Computed values

compound, symmetry, system, theory, remark, result
4H-silicon carbide, -, "Si antisite on the C site next to a F interstitial defect, 4H polytype, charge +3, on the C site with 4 Si at 1.89 Å, atom: Si with 1 F at 1.72 Å, 1 C at 1.97 Å and 3 Si at 2.17 to 2.56 Å, part of the defect", DFT (r2SCAN), -, net Bader charge on Si in the ground state 0.39 e
reaction AlH2(Me-amd)* → AlH(Me-amd)* + H* on Al-terminated Ni2Al3(10-11), -, "Me-amd: N,N'-dimethylacetamidinate", harmonic transition-state theory on r2SCAN+rVV10//rev-vdW-DF2, the same calculation in rev-vdW-DF2 missed its lab check on barriers, "log10 k_fwd (s⁻¹) at 200 °C 5.3; log10 k_fwd (s⁻¹) at 300 °C 6.8; log10 k_fwd (s⁻¹) at 400 °C 7.8; log₁₀(k_−1/s⁻¹), reverse step, per site with θ = 1 for each reacting adsorbate, T = 300 °C 6.6; log10 of the reactive uptake coefficient per gas-surface collision at T = 300 °C 0.0"
amorphous In-Zn-O with In:Zn = 1:1, -, "O atom (bonded to 1 In and 2 Zn at 1.87 to 2.03 Å), defect-free, quenched sample 5", LAK on r2SCAN geometries, such values missed their lab check; a learned potential made the glass, ¹⁷O C_Q 4.16 MHz
Mo(110) with no preadsorbed species, -, "band of the symmetric C-H stretch of CH3 bonded to three Mo (one mode per cell) at the reacting site after the step NMe2* → NMe* + CH3* (earlier: NMe2 is adsorbed alone), 1.1 nm² cell", DFT (PBEsol), not checked against measurements; the product may have lower forms, IR intensity per cell with the field normal to the surface 0.6 km/mol
HfZrO4 (HZO), No. 7, "Al dopant on a Hf site, polar orthorhombic phase, Hf and Zr in alternate (001) planes, charge -1, C1 symmetry, atom: the defect's Al, with 6 O as neighbours", DFT (r2SCAN), -, maximum eigenvalue of the atom's 3×3 on-site Hessian block (all other atoms frozen) 13.9 eV/Å²; self-force constant along the middle principal axis with the rest of the lattice frozen 11.0 eV/Å²; on-site force constant along the softest direction (all other atoms fixed) 10.7 eV/Å²
beta-Si3N4, P63/m, "Mg on Si's site next to Ti on Si's site, net spin 1 μB at charge +1 and 0 μB at charge 0", hybrid DFT (HSE06), -, ΔQ (+1/0) 1.12 amu^½ Å; largest single-atom relaxation between charge states +1 and 0 0.11 Å
α-aluminium oxide, No. 167, "La dopant on an Al site next to a Zn dopant on an Al site, charge 0, spin 1/2, about C1 symmetry, nucleus: Al with 6 O at 1.85 to 1.98 Å, 1.85 Å from the atom with the most spin", PBEsol on HSE06 geometries, "the sign means little, as η is near 1", quadrupole coupling constant CQ(²⁷Al) 2.69 MHz
N-terminated ε-TaN(10-11) with subsurface interstitial S, -, "1.2 S atoms/nm², most stable site 2.15 to 4.3 Å deep", rev-vdW-DF2, -, largest atomic displacement in the host lattice 0.35 Å; elastic energy of the host crystal 3.20 eV
amorphous SiOₓ with x = 1.75 (modelled as Si40O70), -, "reaction Si-Si + HBr → Si-Br + H-Si of one molecule with one Si-Si bond, at one 2.38 Å bond picked as typical, with the attacked Si bonded to 3 O and 1 Si, and the leaving Si to 3 O and 1 Si at angles of 107°, 108° and 118° to the bond", r2SCAN+rVV10, the glass is a bond-switching model, zero-point correction ΔE_ZPE for the intact molecule adjacent to the bond before reaction (vs. isolated molecule and pristine glass) 0.05 eV; ΔZPE of reaction (vs. free molecule + bare glass) 0.13 eV
amorphous In-Ga-Zn oxide (In:Ga:Zn = 3:1:1), -, "Zn atom (bonded to 4 O; 3.98 Å from the defect) at an O vacancy (charge +2; the missing O was bonded to 3 In and 1 Zn; nearest metals In at 2.5 Å, In at 2.6 Å, Zn at 2.7 Å, In at 2.9 Å and In at 3.4 Å)", LAK on r2SCAN geometries, such values missed their lab check; a learned potential made the glass, ⁶⁷Zn quadrupolar coupling constant C_Q 19.2 MHz
interstitial H in amorphous In-Si oxide (In:Si = 5:1), -, -, hybrid DFT (HSE06), "a learned potential made the glass; not checked against measurements; leaves out levels buried in the valence band; some of its traps are shallow in r2SCAN, and may ionise in a larger cell", "SD of the filled KS defect eigenvalue over sites, q = -1, OH plus trapped electron pair 0.37 eV"
"2D SnGeSeTe sheet with the SnS prototype structure, Ge and Se on the upper face and Sn and Te on the lower face", -, "in a form with the polar displacement turned along the zigzag axis, on the polar form's lattice", DFT (r2SCAN), "not checked against measurements; the gap closes away from the polar form, so it's sensitive to the k-mesh", ΔE vs. the polar structure 479.22 meV per 4-atom cell